yavapaiite-type BaSnP2O8 / hybrid DFT (HSE06) / net spin moment 0.00 Bohr magnetons per atom
Bi2Ag2La (P4/nmm, no. 129) / DFT (r2SCAN) / density 9.25 g cm⁻³ / formation energy ΔE_cp relative to the most competing phases 217 meV/atom / atomisation energy per atom 3.18 eV per atom / DOS at E_F 0.36 per eV per atom
PaYO4 (I41/amd, no. 141) / DFT (r2SCAN) / modulus of rigidity 88 GPa / E 232 GPa
Al16HoBa7O32 (P1, no. 1) / r2SCAN0 (remark: 4f levels left out) / theoretical VBM–CBM gap 2.00 eV